DFT results

RbHoS2 (0001)/rhombohedral Al2O3 (0001) heterojunction by r2SCAN+rVV10 with HSE06 band edges (remark: 4f levels left out) => valence offset (film less substrate) 2.62 eV, conduction offset (film less substrate) -2.42 eV
SrIn2O4 (100)/ScAl3N4 (010) [wurtzite (11-20)] heterojunction by r2SCAN+rVV10 with HSE06 band edges => valence offset (film less substrate) -0.931 eV, conduction offset (film less substrate) -2.48 eV
Ca2GeO4 (100)/Ca2SiO4 (100) heterojunction by r2SCAN+rVV10 with HSE06 band edges => valence offset (film less substrate) -0.156 eV, conduction offset (film less substrate) -0.633 eV
DyNiSb (110)/GaAs (110) heterojunction by r2SCAN+rVV10 with HSE06 band edges (remark: 4f levels left out) => valence offset (film less substrate) 0.245 eV, conduction offset (film less substrate) -0.629 eV